We ran RPBE on interstitial O at the (211) twin boundary in θ-CuAl2 (1.36 solute atoms per nm²) (remark: not checked against measurements; may include another fault beside the boundary) and found that its segregation energy relative to the equivalent site in bulk CuAl2 (negative if bound), most stable site is -0.39 eV.